DFT results

* Pb4SnS2Se3 (Cm), (010) surface, 4.2 Å film: r²SCAN mean distance to the nearest neighbour 2.735 Å, distance between the film's outermost nuclei 2.229 Å, shortest distance between two atoms 2.630 Å